Computed values

1. orthorhombic barium metaplumbate (No. 74), gap: own, wavelength: 589, thickness: 500: r2SCAN with independent particles and r2SCAN0's gap, at long wavelengths n(0) (IPA) 2.342, static birefringence Δn (IPA) 0.035
2. CuPt-ordered Ga0.5Al0.5As: a calculation of effective masses (r2SCAN on HSE06's structure, without spin-orbit coupling) energy separation between the highest and second-highest valence bands at the VBM k-point 0.00 eV
3. monoclinic Sc2AlN (No. 15), (001)-oriented surface: DFT (r2SCAN) surface energy 1.73 J m⁻²
4. wurtz-stannite Cu2MgSiS4: DFT (r2SCAN) crystal density 3.43 g/cm³, energy relative to the most stable decomposition products 2 meV per atom, cohesive energy (E_coh) 4.09 eV atom⁻¹ [experimental value: density = 3.392 g/cm³ (orthorhombic, from X-ray cell)]
5. monoclinic scandium metaphosphate (No. 9): hybrid DFT (HSE06) computed band gap 7.39 eV
6. Tm2Au2Sn (P42/mnm): r2SCAN, for the best-conducting or the mean polarisation (remark: above a zero of ε1 at 6.23 eV that is too damped to count) lowest plasmon resonance energy (max-conductivity or avg. polarization) 14.53 eV
7. orthorhombic BaTe2O6 (No. 63): r2SCAN+rVV10 formation enthalpy -1.75 eV atom⁻¹
8. hexagonal Ti3AsN2 (No. 194): DFT (r2SCAN) ωp,mid/ωp,max (principal values) 0.85, planar-surface αs 33 %, daylight transmittance at a film thickness of 10 nm 26 %, plasmonic quality factor −ε1/ε2 at 633 nm 0.68, R(633 nm) 68 %, reflectance contrast between polarisations at 633 nm 0 points
9. tetragonal AgGa3As2Se2 (No. 115): DFT (r2SCAN) computed band gap 0.45 eV
10. alpha-tin telluride: r2SCAN+rVV10 incompressibility 37 GPa [experimental value: SnTe (cubic, Fm-3m): bulk modulus = 43.5 GPa (300 K)]
11. NiGe(BO3)2 (R-3): Boltzmann equation in the hybrid HSE06 (remark: without scattering by spins) lattice thermal conductivity anisotropy ratio κ_max/κ_min at 300 K (BTE, HSE06) 1.39, κL along the lowest-κ direction at 300 K (HSE06, BTE) 15.50 W/(m K), direction-averaged lattice thermal conductivity κ_lat at 300 K from the HSE06 phonon BTE 19.55 W/(m K), average lattice thermal conductivity at 300 K for a grain size of 20 nm (HSE06) 6.69 W/(m K)
12. triclinic BaSc2(TeO3)4 (No. 2): r2SCANh formation enthalpy -2.09 eV atom⁻¹
13. cubic Fe2CoGa (No. 216): DFT (r2SCAN) largest atomic magnetic moment 2.79 μ_B, μ_0M_s 1.59 T, abs(P(EF)) 51 %, energy gain of the FM state over the most stable alternative spin configuration 104 meV per magnetic atom [experimental value: Fe2CoGa (L2_1, Fm-3m): saturation moment per atom = 1.27 μB]
14. tetragonal BeAl2SiN4 (No. 121): full matrix elements in PBEsol, on HSE06's bands electron mobility μe (full matrix elements) 840 cm2/V·s
15. K2AlHF4 (P4/mmm), (101) surface: DFT (r2SCAN) surface energy 0.38 J m⁻²
16. trigonal Mg2MnF6 (No. 162): DFT (r2SCAN) incompressibility 96 GPa
17. Sr2Pd2Zn15 (R-3m): DFT (r2SCAN) ρph(300 K) along the most conductive axis 17.18 μΩ cm, ρ_max/ρ_min over crystal directions 1.94, electrical resistivity due to phonon scattering at 77 K, calculated with Ziman's formula and the r2SCAN functional 4.81 μΩ cm, phonon-limited (1/ρ)(dρ/dT) at T = 300 K from r2SCAN 0.350 % per K, electron transport lifetime τtr at 300 K (Drude model, r2SCAN) 11.3 fs, r2SCAN plasma frequency 4.14 eV
18. tetragonal CeNiTeO6 (No. 102): r2SCAN+U incompressibility 155 GPa
19. Ce6HoO12 (R-3), (14-50) surface: DFT (r2SCAN) surface energy 1.00 J m⁻²
20. hexagonal SrZnSi (No. 194): Meep, on r2SCAN wire-grid PER at 365 nm 29.2 dB, WGP transmission T (λ = 365 nm) 65 %
21. trigonal TlSc(SO4)2 (No. 164), (0001)-oriented surface: r2SCAN+rVV10 surface energy 0.29 J m⁻²
22. Ba4Bi2O (I4mm), temperature: 600, bands: hse06, carriers: holes, doping: 19: phonons at Γ and the response to a field (r2SCAN) static dielectric constant εs (AMSET input) 23.3, effective polar-optical-phonon (POP) energy 18 meV
23. CuAlGeSe4 (I-4): r2SCAN+rVV10 formation enthalpy -0.56 eV atom⁻¹
24. orthorhombic molybdenum dioxide (No. 62): hybrid DFT (HSE06) computed band gap 1.76 eV